First-principles data

a-HfO2 surface, no adsorbates, etch step SF6(g) → F (on 1 Hf) + SF5 (on 1 Hf and 1 O) (SF6 breaking its S-F bond), 1.19 nm² supercell by r2SCAN+rVV10 (remark: one patch of a glass that a learned potential made) -> Bader charge of the reacting O at the TS -1.32 e, Bader charge of the reacting Hf at the TS 2.75 e, Bader charge of the reacting S at the TS 3.35 e, Bader charge of the reacting F at the TS -0.71 e
non-crystalline SiO2 bearing 4.1 fluorine atoms per nm², etch step (*O)3SiF + CHF3(g) → (*O)2SiF2 + *OCHF2 (CHF3 breaking the Si-O back bond), central Si with r(Si–F) = 1.56 Å and r(Si–O) = 1.61, 1.62, 1.64 Å before reaction, scissile bond 1.64 Å, A_cell = 1.45 nm² by r2SCAN+rVV10 (remark: one patch of a glass that a learned potential made; one site of one small amorphous model; the surface is metastable, as it has a lower form; charges from the smooth valence density) -> net Bader charge on the O atom involved in the reaction at the transition state -1.55 e, net Bader charge on the Si atom involved in the reaction at the transition state 3.28 e, net Bader charge on the C atom involved in the reaction at the transition state 1.71 e, net Bader charge on the F atom involved in the reaction at the transition state -0.82 e
hydroxylated wurtzite ZnO(0001) with 5.6 bridging OH/nm², reaction O-H* + Zn(iPr)2 → O-Zn(iPr)* + C3H8 (first ligand exchange), 1.08 nm² supercell by r2SCAN+rVV10 (remark: the polar slab has an unscreened field) -> net Bader charge of the reacting O atom at the saddle point -1.24 e, net Bader charge of the reacting H atom at the saddle point 0.42 e, net Bader charge of the reacting Zn atom at the saddle point 1.00 e, net Bader charge of the reacting C atom at the saddle point -0.28 e
bare (001)-oriented monoclinic ZrO2 surface, etch step *ZrF3 + HF(g) → *ZrF3-F + H (on 1 F) (HF splitting its H-F bond; once the site has reacted with 3 HF), cell area 1.07 nm² by r2SCAN+rVV10 (remark: the surface is metastable, as it has a lower form; charges from the smooth valence density) -> net Bader charge on the O atom involved in the reaction at the transition state -1.29 e, net Bader charge on the Zr atom involved in the reaction at the transition state 2.76 e, net Bader charge on the F atom involved in the reaction at the transition state -0.80 e, net Bader charge on the H atom involved in the reaction at the transition state 0.77 e
uncovered monoclinic WO3 (001), etch step CH3F(g) → CH3 (on 1 O) + F (on 1 W) (CH3F breaking its C-F bond), 1.08 nm² supercell by r2SCAN+rVV10 -> Bader charge of the reacting O at the TS -0.87 e